Crystal  Case  Method  Remark  Maximum harmonic vibrational wavenumber of H [cm⁻¹]  q_Bader(H) [e]
substitutional H on an O site in amorphous indium gallium oxide (In/Ga = 1/5)  +1 charge state, H–Ga bond lengths 1.69 Å and 1.88 Å, shortest H···O distance 2.39 Å  DFT-r2SCAN  a learned potential made the glass; this method's wavenumbers just missed their lab check  1533  -0.50
H at an interstitial site in amorphous In-Zn oxide (In:Zn = 1:3 at. ratio)  q = -1, d(H–Zn) = 1.62, 1.76 Å, d(H–In) = 2.20 Å, nearest H···O = 2.49 Å  DFT-r2SCAN  a learned potential made the glass; this method's wavenumbers just missed their lab check  1718  -0.47
H at an interstitial site in amorphous In-Ga oxide (In:Ga = 3:1 at. ratio)  -1 charge state, H–In bond lengths 1.84 Å and 2.31 Å, shortest H···O distance 2.32 Å  DFT-r2SCAN  a learned potential made the glass; this method's wavenumbers just missed their lab check  1339  -0.43
V_OH defect (one H inside an O vacancy) in a-In-Ga-Zn-O with In:Ga:Zn = 1:3:6  In–H configuration (1.78 Å), 2.46 Å between H and the closest O, charge state q = -1  DFT-r2SCAN  a learned potential made the glass; this method's wavenumbers just missed their lab check  1554  -0.42
interstitial H in amorphous In-Ga-Zn-O with an In:Ga:Zn atomic ratio of 3:1:1  -1 charge state, H–Ga bond lengths 1.56 Å and 2.12 Å, shortest H···O distance 2.34 Å  DFT-r2SCAN  a learned potential made the glass; this method's wavenumbers just missed their lab check  1894  -0.41
substitutional H on an O site in amorphous gallium zinc oxide (Ga/Zn = 1/5)  +1 charge state, H–Zn bond lengths 1.66 Å and 1.67 Å, shortest H···O distance 2.71 Å  DFT-r2SCAN  a learned potential made the glass; this method's wavenumbers just missed their lab check  1632  -0.44
a-InGaZnO4 (cooled at 3 K/ps) with interstitial H  charge state -1, H bonded to Ga (1.59 Å) and Zn (1.76 Å), closest O 2.46 Å away from H  DFT-r2SCAN  a learned potential made the glass; this method's wavenumbers just missed their lab check  1858  -0.43
V_OH defect (one H inside an O vacancy) in a-In-Ga-Zn-O with In:Ga:Zn = 1:3:2  charge state -1, H bonded to Ga (1.60 Å) and Zn (1.82 Å), closest O 2.54 Å away from H  DFT-r2SCAN  a learned potential made the glass; this method's wavenumbers just missed their lab check  1750  -0.43
interstitial H in amorphous In-Ga-Zn-O with an In:Ga:Zn atomic ratio of 3:1:2  q = -1, d(H–Ga) = 1.73 Å, d(H–In) = 1.92, 2.35 Å, nearest H···O = 2.28 Å  DFT-r2SCAN  a learned potential made the glass; this method's wavenumbers just missed their lab check  1438  -0.47
V_OH defect (one H inside an O vacancy) in a-In-Ga-Zn-O with In:Ga:Zn = 5:1:6  -1 charge state, H–Zn bond lengths 1.59 Å and 1.68 Å, shortest H···O distance 2.30 Å  DFT-r2SCAN  a learned potential made the glass; this method's wavenumbers just missed their lab check  1790  -0.45
interstitial H in amorphous In-Ga-Zn oxide (In:Ga:Zn = 1:1:2)  charge -1, with H bonded to Ga at 1.64 Å, In at 2.21 Å, and 2.40 Å from the nearest O  DFT-r2SCAN  a learned potential made the glass; this method's wavenumbers just missed their lab check  1577  -0.46
interstitial H in amorphous In-Ga-Zn-O with an In:Ga:Zn atomic ratio of 2:1:1  -1 charge state, H–Zn bond lengths 1.69 Å and 1.78 Å, shortest H···O distance 2.55 Å  DFT-r2SCAN  a learned potential made the glass; this method's wavenumbers just missed their lab check  1334  -0.43
H at an interstitial site in amorphous Ga-Zn oxide (Ga:Zn = 1:1 at. ratio)  -1 charge state, H–Zn bond lengths 1.65 Å and 1.72 Å, shortest H···O distance 2.84 Å  DFT-r2SCAN  a learned potential made the glass; this method's wavenumbers just missed their lab check  1508  -0.43
amorphous In2O3 containing an H_i defect  -1 charge state, H–In bond lengths 1.86 Å and 1.87 Å, shortest H···O distance 2.40 Å  DFT-r2SCAN  a learned potential made the glass; this method's wavenumbers just missed their lab check  1692  -0.46
interstitial H in amorphous In-Ga-Zn-O with an In:Ga:Zn atomic ratio of 2:3:1  -1 charge state, H–In bond lengths 1.92 Å and 1.92 Å, shortest H···O distance 2.51 Å  DFT-r2SCAN  a learned potential made the glass; this method's wavenumbers just missed their lab check  1477  -0.47
interstitial H in amorphous In-Zn oxide (In:Zn = 2:1)  charge -1, with H bonded to In at 1.81 Å, In at 1.82 Å, and 2.50 Å from the nearest O  DFT-r2SCAN  a learned potential made the glass; this method's wavenumbers just missed their lab check  1842  -0.43
O vacancy holding one H in amorphous In-Ga-Sn-Zn oxide (In:Ga:Sn:Zn = 2:1:1:2)  charge state -1, H bonded to Sn (1.82 Å) and In (1.96 Å), closest O 2.53 Å away from H  DFT-r2SCAN  a learned potential made the glass; this method's wavenumbers just missed their lab check  1603  -0.45
substitutional H on an O site in amorphous indium zinc oxide (In/Zn = 1/5)  charge state +1, H bonded to Zn (1.70 Å) and In (1.98 Å), closest O 2.54 Å away from H  DFT-r2SCAN  a learned potential made the glass; this method's wavenumbers just missed their lab check  1481  -0.46
an O vacancy holding one H in amorphous In-Ga-Zn oxide (In:Ga:Zn = 5:1:3)  charge -1, with H bonded to In at 1.83 Å, and 2.63 Å from the nearest O  DFT-r2SCAN  a learned potential made the glass; this method's wavenumbers just missed their lab check  1402  -0.45
substitutional H on an O site in amorphous indium gallium oxide (In/Ga = 1/2)  -1 charge state, H–Ga bond lengths 1.63 Å and 1.84 Å, shortest H···O distance 2.43 Å  DFT-r2SCAN  a learned potential made the glass; this method's wavenumbers just missed their lab check  1734  -0.49
substitutional H on an O site in amorphous indium silicon oxide (In/Si = 5/1)  -1 charge state, H–In bond lengths 1.78 Å and 2.05 Å, shortest H···O distance 2.47 Å  DFT-r2SCAN  a learned potential made the glass; this method's wavenumbers just missed their lab check  1663  -0.43
interstitial H in amorphous In-Ga-Zn-O with an In:Ga:Zn atomic ratio of 4:2:3  charge state -1, H bonded to Zn (1.70 Å) and In (1.88 Å), closest O 2.34 Å away from H  DFT-r2SCAN  a learned potential made the glass; this method's wavenumbers just missed their lab check  1347  -0.42
interstitial H in amorphous In-Zn oxide (In:Zn = 5:1)  charge -1, with H bonded to In at 1.74 Å, In at 1.83 Å, and 2.52 Å from the nearest O  DFT-r2SCAN  a learned potential made the glass; this method's wavenumbers just missed their lab check  2060  -0.43
interstitial H in amorphous In-Ga-Zn-O with an In:Ga:Zn atomic ratio of 1:1:4  -1 charge state, H–Zn bond lengths 1.60 Å and 1.73 Å, shortest H···O distance 2.62 Å  DFT-r2SCAN  a learned potential made the glass; this method's wavenumbers just missed their lab check  1660  -0.41